Simulation summary

compound, symmetry, theory, volume [Å³ per atom]
CsF6KZr, P312, optB88-vdW, 22.9